First-principles data

With r2SCAN+U, we obtain for magnesium nickel oxide (MgNi2O4) (Cmcm) a m(Ni) of 1.13 μB. Calculations on La4Ge2N (Cmce) with DFT-r2SCAN yield an average Bader volume per La atom of 24.7 Å³, an average Bader volume per Ge atom of 39.9 Å³ and an average Bader volume per N atom of 15.3 Å³.